Compound	Case	Method	Remark	Minimum segregation energy over all sites, relative to the most stable bulk Ir site (negative if bound) [eV]
Zn at the Σ5 (001) twist grain boundary in fcc Ir	1.35 solute atoms per nm²	r²SCAN	this method missed its lab check	-0.33